Computed values

r²SCAN predicts that luzonite (Cu₃AsS₄) has a density of 4.51 g cm⁻³, an energy above the lowest-energy combination of other phases of 22 meV atom⁻¹ and a cohesion energy of 3.58 eV atom⁻¹. In experiments on it, the density is 4.38 g/cm³ (tetragonal, natural mineral, minor Sb). r²SCAN gives triclinic InMg₈Sb₇F₄₀ (P1, No. 1) a density of 4.21 g cm⁻³, an energy above the lowest-energy combination of other phases of 46 meV atom⁻¹ and a cohesion energy of 4.27 eV atom⁻¹. PBEsol predicts that wurtzite-stannite ZnCu₂SiSe₄ has a density of 5.38 g cm⁻³ and an energy above the lowest-energy combination of other phases of 5 meV atom⁻¹. Experimentally, ZnCu2SiSe4 (Pmn21) has a density of 5.25 g/cm³ (orthorhombic wurtz-stannite, calculated from X-ray cell). r²SCAN+rVV10 gives monoclinic Al₂Ca₃P₄ (C2/c, No. 15) a density of 2.49 g cm⁻³, an energy above the lowest-energy combination of other phases of -35 meV atom⁻¹ and a cohesion energy of 4.34 eV atom⁻¹. In the lab, it shows a density of 2.474 g/cm³ (monoclinic, 200 K, calculated from X-ray cell).